Simulation summary

Within DFT-r2SCAN, Ca2Ni2Sn [Cmmm] is found to have a sizes of spin moments (with spin-orbit coupling, Ni) of 0.36 μB.